Task: estimate the PBEsol result for LaSi2TaO8 (space group I-4m2).
Answer: lattice constant a 6.882 angstrom, c lattice constant 5.998 angstrom, density ρ 5.892 g/cm³, average nearest-neighbor distance 1.751 angstrom and mean bond length at the Si site for 4-fold coordination 1.655 angstrom

Q: What does PBEsol give for Ni substituting for Mn in Mn (space group Fm-3m) (1 in 27) (remark: doubtful)?
A: The lattice constant a is 3.459 angstrom, the average of the 12 shortest interatomic distances from the doping site is 2.457 angstrom and the relative change in volume per atom is -0.026 %.

Task: estimate the PBEsol result for titanium on the aluminum site in AlF3 (space group Pm-3m) (1 out of 8).
Answer: total magnetization of the cell 1 μB and maximum atom-resolved spin moment 0.916 μB

Q: What does PBEsol give for InAlPSb (space group P3m1) (remark: doubtful: the average over energy may be far from the value at the Fermi level itself, and can even change the other way)?
A: The D(E) averaged from about 0.4 eV below to about 0.4 eV above EF is 0.119 states/eV per atom.

Task: estimate the PBEsol result for Cd3SeS2(100) (space group Imm2) (film thickness 8.4 Å).
Answer: surface formation energy 0.39 J m⁻²

Task: estimate the RPBE result for Cu2Co (space group I4/mmm).
Answer: D(E) averaged from about 0.2 eV below to about 0.2 eV above EF 0.811 states/eV per atom, Fermi-surface average of vF 3.540 10⁵ m/s, spin polarization ratio near the Fermi energy -62.39 % and maximum atom-resolved spin moment 1.678 μB

Q: What does PET-OMat-S (machine-learned potential) give for GaAlSc4N6 (space group Cmmm)?
A: The VRH shear modulus G is 140.3 GPa, the VRH-averaged elastic modulus E is 339.1 GPa, the largest normal-mode wavenumber at the simulation cell's Brillouin-zone center is 674.4 cm⁻¹, the mixing energy relative to Sc2GaN3 and Sc2AlN3 in the I4/mmm structure is 1.891 meV/atom, the Poisson's ratio (Hill) is 0.208 and the polycrystalline P-wave velocity is 9.111 km/s.

Task: estimate the PBE result for Ge3Sn5 (space group Cm).
Answer: D(E) averaged from about 0.4 eV below to about 0.4 eV above EF 0.174 states/eV per atom

Q: What does r2SCAN give for CuAu-ordered GaP0.5As0.5?
A: The average volume per atom is 21.5 Å3/atom.

Task: estimate the rSCAN result for InAg (space group P3m1) (remark: doubtful).
Answer: D(E) averaged from about 0.2 eV below to about 0.2 eV above EF 0.289 states/eV per atom

Q: What does r2SCAN give for Ta substituting for Sn in HfSnO4 (space group P-4m2) (1 in 4)?
A: The calculated maximum gap around the Fermi energy is 1.888 eV and the calculated HOMO-LUMO energy gap ΔEHL is 0.000 eV.

Q: What does PBE give for lead on the indium site in Al2InP2As (space group P3m1) (1 out of 4) (remark: doubtful: the moment doesn't fit the electron count, so bands are partly filled on this k-mesh)?
A: The total magnetization of the cell is 0.570 μB and the maximum atom-resolved spin moment is 0.064 μB.

Q: What does PBE give for a sheet of ReMoS4 (space group Cm) (2-layer stack)?
A: The E_vac − EF is 4.44 eV.

Q: What does PBE+D3(BJ) give for a neutral aluminum vacancy (site 3 of 3) in ordered Ga0.25Al0.75N (space group P3m1) (32-atom simulation cell) (remark: doubtful: the moment doesn't fit the electron count, so bands are partly filled on this k-mesh)?
A: The total magnetization of the cell is 1.438 μB and the maximum atom-resolved spin moment is 0.306 μB.

Q: What does HSE06 give for a neutral sulfur vacancy in a sheet of MoSTe (supercell of 36 atoms at an in-plane biaxial strain of +1%) (remark: doubtful)?
A: The electron affinity χ is 3.57 eV.

Task: estimate the PBE+D3(BJ) result for arsenic on the selenium site (site 1 of 4) in NbMo3S4Se4 (space group P3m1) (1 out of 12) (remark: doubtful).
Answer: D(E) averaged from about 0.4 eV below to about 0.4 eV above EF 0.311 states/eV per atom

Task: estimate the r²SCAN+SOC result for SnPt2Li(10-10) (space group P63/mmc) (film thickness 11.7 Å) (remark: doubtful).
Answer: D(E) averaged from about 0.2 eV below to about 0.2 eV above EF 0.473 states/eV per atom

Q: What does optB86b-vdW give for a (111) film of W (about 7 Å thick, with Nb for the outermost W)?
A: The E_vac − EF is 3.69 eV.

Task: estimate the mBJ result for NbTaScLuO8 (space group P2) (remark: doubtful).
Answer: orientationally averaged effective hole mass (harmonic average) 3.158 m₀

Q: What does PBE+D3(BJ) give for VWS4 (space group P-6m2)?
A: The D(E) averaged from about 0.4 eV below to about 0.4 eV above EF is 0.283 states/eV per atom, the spin polarization ratio near the Fermi energy is -19.76 % and the maximum atom-resolved spin moment is 0.734 μB.

Q: What does r2SCAN give for the (11-20) surface of ZnHgSeTe (space group R3m) (8.6 Å film)?
A: The surface formation energy is 0.10 J m⁻².

Q: What does r2SCAN give for the (010) surface of NaNO2 (space group Imm2) (8.1 Å film)?
A: The electron affinity χ is 4.39 eV.

Q: What does PBE give for InScRbCsF6 (space group F-43m)?
A: The calculated band-gap energy is 4.05 eV.

Q: What does PET-MAD-S 1.6 (machine-learned potential) give for hafnium on the scandium site (site 1 of 2) in Sc3Y2N5 (space group C2/m) (1 out of 9)?
A: The ΔE_sub is -0.39 eV.

Task: estimate the PBEsol result for ordered Zn0.75Cd0.25 (space group Imm2).
Answer: density ρ 7.942 g/cm³, average nearest-neighbor distance 2.715 angstrom, lattice constant a 2.723 angstrom, b lattice parameter 10.06 angstrom, c lattice constant 4.709 angstrom and mean bond length at the Zn site for 12-fold coordination 2.841 angstrom

Q: What does PBE+D3(BJ) give for a sheet of In4TeSSe2 (space group Cm) (2-layer stack)?
A: The electron band mass is 0.17 m₀.

Task: estimate the LDA result for B2 RhFe(110) (film thickness 10.5 Å).
Answer: D(E) averaged from about 0.2 eV below to about 0.2 eV above EF 1.156 states/eV per atom, spin polarization ratio near the Fermi energy -47.58 % and maximum atom-resolved spin moment 3.098 μB

Q: What does PBE+D2 give for FeSi-type RuSi(001) (film thickness 9.4 Å)?
A: The E_vac − EF is 4.60 eV.

Task: estimate the PBE result for the (001) surface of Tc (space group Fm-3m) (15.5 Å film).
Answer: average nearest-neighbor distance 2.678 angstrom, vertical distance between the film's topmost and bottommost nuclei 13.31 angstrom and smallest interatomic separation 2.625 angstrom

Task: estimate the PBEsol result for Ag substituting for Cd in CdMgS2 (space group P3m1) (1 in 9) (remark: doubtful: the moment doesn't fit the electron count, so bands are partly filled on this k-mesh).
Answer: total magnetization of the cell 0.777 μB and maximum atom-resolved spin moment 0.144 μB

Task: estimate the HSE03 result for AuLaO2(11-20) (space group R-3m) (film thickness 5.8 Å).
Answer: ionization potential (IP) 4.58 eV

Q: What does LDA give for rock salt NbC (space group Fm-3m)?
A: The D(E) averaged from about 0.4 eV below to about 0.4 eV above EF is 0.352 states/eV per atom.